α-cristobalite SiO2(101) with 4.9 single silanols per nm², band of the bend of OH bonded to Si (mixed with the Si-O stretch of OH bonded to Si; motion of the slab's own bonds; the higher in wavenumber of 2 such; 2 modes per cell) at the reacting site before the step O-SiMe3* + SiCl4 → O-SiCl3* + SiMe3Cl (earlier: SiMe3(NMe2) binds at O-H and loses NMe2 as HNMe2), 1.6 nm² cell | r2SCAN+rVV10 (remark: such values missed their lab check in r2SCAN+rVV10) | intensity-weighted centroid of the harmonic frequencies 976 cm⁻¹